DFT results

| Compound | Space group | System | Theory | Result |
|---|---|---|---|---|
| monoclinic In3Ga2Sb5 | C2, #5 | - | PBEsol | V/N 32 Å^3/atom |
| HfTi2 | C2/m | (110) surface, 8.6 Å film | LDA | surface energy per unit area 2.2 J/m² |
| trigonal Ga3PAs2 | P3m1, #156 | - | PBEsol0 | calculated maximum bandgap in the neighbourhood of the Fermi energy 2.051 eV; calculated energy gap between occupied and unoccupied states 2.051 eV |
| rhombohedral NiFe (10-10) | R-3m, #166 | 5.8 Å thick | PBEsol | DOS within ~0.2 eV of E_F 1.184 states/eV per atom; spin polarisation of the electronic states near the Fermi level -72.54 %; largest local magnetic moment (spin contribution) 2.904 μ_B |